Simulation summary

Calculations on the recoil ejection of AlF from the surface of fluorinated α-Al2O3(0001), with 15.3 bridging F per nm² (kick along the outward normal to the group AlF as a whole with ligands that it shared with its neighbours, which has 3 Al-O, 2 Al-F and 1 F-Al bonds to the surface and whose Al lies 0.84 Å below the highest atom, 1.37 nm² cell at 0 K) with r²SCAN (remark: on a coarse k-mesh that may miss the band edges) yield a calculated pre-recoil slab bandgap of 7.76 eV.

With r²SCAN, we obtain for the recoil ejection of SiF3 from the surface of Si0.5Ge0.5(100)-(2×1), with one H on each dimer atom, then modified (H replaced by F: 6.5 per nm²) (COM kick to SiF3 along the outward normal, 1 Si-Ge bond to slab, group's Si at depth 0.98 Å from topmost atom, A_cell = 1.22 nm², T = 0 K) (remark: on a coarse k-mesh that may miss the band edges) a calculated pre-recoil slab bandgap of 0.48 eV.